DFT results

DFT (PBE) gives NiCu3 [R-3m] (+0.5% biaxial strain in the (0001) plane) a cell length a of 2.547 Å, a c-axis lattice parameter of 24.85 Å, a D_calc of 8.895 g/cm3, a mean NN distance of 2.525 Å, a min. Cu–1NN distance of 2.518 Å and a first-shell Cu bond distance (max.) of 2.563 Å.

DFT (PBEsol) predicts that GeO6PbW [P2] (at 0.5 GPa) has a cell length a of 5.877 Å, a lattice constant b of 5.194 Å, a c-axis lattice parameter of 5.911 Å, a D_calc of 5.326 g/cm3, a mean NN distance of 1.795 Å and a min. O–1NN distance of 1.692 Å.

DFT (PBE) gives Ba3O9SnTi2 [Pmm2] a cell length a of 4.076 Å, a lattice constant b of 12.16 Å, a c-axis lattice parameter of 4.200 Å, a D_calc of 6.145 g/cm3 and a mean NN distance of 2.134 Å.

DFT (PBEsol) predicts that Ce3O8Zr [C2/c] (+3.6% biaxial strain in the (010) plane) has a cell length a of 11.02 Å, a lattice constant b of 10.52 Å, a c-axis lattice parameter of 5.537 Å, a D_calc of 6.620 g/cm3, a mean NN distance of 2.188 Å and a min. O–1NN distance of 2.073 Å.

DFT (PBE) gives Al6InN8Sc [R-3m] (-1% biaxial strain in the (0001) plane) a cell length a of 2.949 Å, a c-axis lattice parameter of 58.82 Å, a D_calc of 4.879 g/cm3, a mean NN distance of 2.073 Å, a min. Al–1NN distance of 2.034 Å and a first-shell Al bond distance (max.) of 2.069 Å.

DFT (PBEsol) gives Li2NbO6Ta [R3] (R3 order with 100% unlike pairs) a cell length a of 5.138 Å, a c-axis lattice parameter of 13.79 Å, a D_calc of 6.062 g/cm3 and a mean NN distance of 1.932 Å.

DFT (PBE) gives MnSiTm [Pnma] a cell length a of 6.853 Å, a lattice constant b of 4.058 Å and a c-axis lattice parameter of 7.657 Å.

DFT (PBEsol) predicts that O6SnSr2Ti [I4/m] has a cell length a of 5.585 Å, a c-axis lattice parameter of 8.030 Å, a D_calc of 5.806 g/cm3, a mean NN distance of 2.092 Å, a min. O–1NN distance of 1.953 Å and a first-shell O bond distance (max.) of 2.057 Å.

DFT (PBE) gives AsCd2F [R3m] (at 2 GPa) a cell length a of 4.500 Å, a c-axis lattice parameter of 13.40 Å, a D_calc of 6.755 g/cm3 and a mean NN distance of 2.514 Å.

DFT (PBE) predicts that HfMoO8TiW [Pmmm] (+2% biaxial strain in the (100) plane) has a cell length a of 2.954 Å, a lattice constant b of 6.884 Å, a c-axis lattice parameter of 7.054 Å, a D_calc of 7.340 g/cm3, a mean NN distance of 2.026 Å and a min. Mo–1NN distance of 2.063 Å.

DFT (PBEsol) predicts that 4H-silicon carbide (at 3 GPa) has a cell length a of 3.064 Å, a c-axis lattice parameter of 10.03 Å, a D_calc of 3.266 g/cm3, a mean NN distance of 1.876 Å, a min. Si–1NN distance of 1.875 Å and a first-shell Si bond distance (max.) of 1.886 Å. When SiC (4-layer polytype, P63mc) at ambient pressure is measured, the density is 3.2 g/cm³ (ceramic, sintered, mixed 4H/6H, powder with 1.69 wt% O). When SiC (4H, P63mc) at ambient pressure is measured, a = 3.1 Å.

DFT (PBE) predicts that Br2ClCsPb [P4/mmm] (at 1 GPa) has a cell length a of 5.927 Å, a c-axis lattice parameter of 5.618 Å, a D_calc of 4.504 g/cm3, a mean NN distance of 3.126 Å, a min. Pb–1NN distance of 2.809 Å and a first-shell Pb bond distance (max.) of 2.964 Å.

PBE+D3(BJ) gives NbS4Sn [C2/m] (+1.6% biaxial strain in the (100) plane) a cell length a of 12.76 Å, a lattice constant b of 3.569 Å, a c-axis lattice parameter of 6.549 Å, a D_calc of 4.400 g/cm3, a mean NN distance of 2.498 Å and a min. S–1NN distance of 2.463 Å.

r2SCAN+D3(BJ) gives Cl2F2Ti [Cmmm] (-1% biaxial strain in the (010) plane) a cell length a of 3.846 Å, a lattice constant b of 14.93 Å, a c-axis lattice parameter of 3.843 Å, a D_calc of 2.360 g/cm3, a mean NN distance of 2.045 Å and a min. Ti–1NN distance of 1.921 Å.

DFT (PBE) gives Cu2CoSe3 [P-6m2] a cell length a of 3.985 Å, a c-axis lattice parameter of 17.53 Å, a D_calc of 5.827 g/cm3 and a mean NN distance of 2.361 Å.

PBE+D3(BJ) predicts that CdO2Sn [P4mm] (at 3 GPa) (remark: doubtful) has a cell length a of 3.938 Å, a c-axis lattice parameter of 4.048 Å, a mean NN distance of 2.207 Å, a min. Sn–1NN distance of 2.199 Å and a first-shell Sn bond distance (max.) of 2.199 Å.